According to r²SCAN molecular dynamics, one impact of a neutral 25 eV Ar atom on a-SiO2, 2.1 –OSiMe3 + 2.1 –OH per nm² (perpendicular incidence, aimed 0.1 Å off the highest Si atom, path 1.55 Å from H (1.8 Å above the top) and 1.67 Å from H (1.9 Å above the top), substrate at 0 K, at maximum force on the projectile) (remark: one trajectory, not a mean; a learned potential made the glass) has a force on the incident particle of 36.4 eV/Å, a distance r from the incident particle to the nearest Si atom of 1.57 Å and a projectile position along the inward surface normal, with the highest host atom as zero of -1.45 Å. At the r²SCAN level, Au replacing Si (AuSi) in β-silicon nitride (q = -3) (remark: such values missed their lab check) shows an initial-state ΔBE(N 1s) vs. defect-free crystal (single atom at r = 3.4 Å from defect center) of -1.40 eV.